DFT results

* Zr substituting for Hf at the (-111) twin boundary in monoclinic HfO2, substituting on the most open Hf site, charge 0, one solute atom per 1.32 nm²: r2SCAN (remark: not checked against measurements) segregation energy from a substitutional site in bulk HfO2 (negative if bound) -0.05 eV
* Rh(OH)Cl$_2$ + H$_2$O → Rh(OH)$_2$Cl + HCl (gas-phase protonolysis): PBE0-D3(BJ)//ωB97X-D3(BJ) (remark: the same calculation in ωB97M-V missed its lab check on transition metals' reaction enthalpies; a ground state's spin is unsure) reaction enthalpy at 298 K 47.6 kJ/mol
* ordered Hf$_{0.5}$Zr$_{0.5}$O$_2$ in Pc, #7, Ta–Sc defect pair (TaHf–ScHf), polar orthorhombic phase, Hf and Zr in alternate (001) planes, charge +1, spin 1/2, about C1 symmetry, nucleus: O with 1 Sc at 2.16 Å, 1 Hf at 2.25 Å and 1 Zr at 2.27 Å, with the most spin: HSE06 net p spin on the atom (in its PAW sphere) 0.654 electrons
* fully OH-covered Si-face 4H-SiC(0001) surface (one OH on each surface Si), band of the bend of OH bonded to Si (the 2nd highest in wavenumber of 4 such; one mode per cell) at the reacting site after the step O-H* + Hf(NMe2)4 → O-Hf(NMe2)3* + HNMe2, cell area 1.0 nm²: r²SCAN+rVV10 (remark: an idealized termination; the product may have lower forms) harmonic wavenumber 1006 cm-1, harmonic wavenumber with D in place of H 743 cm-1
* hexagonal Ti$_2$AlC in P6$_3$/mmc, #194, vacancy-mediated migration of Sn, substituting for Al, as a complex with a vacant Al site: r2SCAN (remark: this method missed its lab check) activation energy of diffusion at a fixed vacancy concentration 0.72 eV
* wurtzite AlN in P63mc, Li on Al's site next to O on N's site, charge +1, spin 1, about Cs symmetry, nucleus: N with 3 Al at 1.89 to 1.92 Å and 1 Li at 2.17 Å, with the most spin, mean of 2 alike: HSE06 principal ¹⁴N hyperfine value (smallest in size) -7.36 MHz, principal ¹⁴N hyperfine value (middle in size) -7.68 MHz, principal ¹⁴N hyperfine value (largest in size) 44.1 MHz, core-polarization part of the isotropic ¹⁴N hyperfine coupling -17.0 MHz
* solid W(C9H14N2)(CO)5 (C9H14N2 has SMILES C=CCN1[C-]=[N+](CC=C)CC1), molecular crystal, space group P21/c, 4 formula units per primitive cell: PBE0-D4//rev-vdW-DF2 (remark: the same calculation in rev-vdW-DF2 missed its lab check on differences between like compounds) static sublimation energy (no vibrations) 121.7 kJ/mol, sublimation enthalpy at 298 K 116.5 kJ/mol, D4 dispersion part of the static sublimation energy 125.4 kJ/mol
* shorted metal-ferroelectric-metal structure of Pca2_1 Hf$_{0.5}$Zr$_{0.5}$O$_2$(001) with W(110) as top and bottom electrodes, 8 cation planes thick, ordered alloy, bcc W strained to fit the film, abrupt single-domain model, polarization counted from cubic fluorite, with Ta in place of all the outermost cations and 1/2 O added for each outermost cation at its top interface, polarized toward the top interface: LDA on r²SCAN+rVV10 geometries (remark: not checked against measurements) out-of-plane electric field in the film (negative if it opposes the polarization) -0.8 MV/cm
* amorphous-phase In$_2$O$_3$, O atom (bonded to 4 In; 3.28 Å from the defect) at an O vacancy holding one H (charge +1; as H on metal; the missing O was bonded to 3 In; nearest metals In at 2.1 Å, In at 2.2 Å, In at 2.3 Å, In at 3.1 Å and In at 3.2 Å): HSE06 on r²SCAN geometries (remark: such values missed their lab check; a learned potential made the glass) quadrupole coupling C_Q of ¹⁷O -2.81 MHz
* monoclinic ZrO$_2$, F–N defect pair (F$_\text{i}$–N$_\text{O}$), charge -1, spin 1/2, on the O site with 3 Zr at a mean 2.09 Å, about C1 symmetry, nucleus: Zr with 6 O at 2.08 to 2.32 Å, 1 N at 2.12 Å and 1 F at 2.28 Å, 2.12 Å from the atom with the most spin: DD-PBE0 on HSE06 geometries (remark: this charge is never the stable one) net spin on the atom (in its Voronoi cell) 0.007 electrons
* galena (PbS) in Fm-3m, #225, substitutional Mn impurity at the Pb site (MnPb): r²SCAN+rVV10 with HSE06 band edges (remark: this method missed its lab check) only stable charge 0.00 e
* In$_2$O$_3$:Bi (Ia-3, 6.25% of In sites, [Bi] = 1.9×10²¹ cm⁻³), periodic supercell, dopant charge state q = 0, site next to 6 O, undoped r2SCAN cell parameters, site point group -3, SOC not included: LAK on r²SCAN geometries (remark: not checked against measurements; another form is close in energy, and other methods may prefer it; one dopant per cell can't show mixed charge states) number of free carriers per dopant in the host's bands 0.00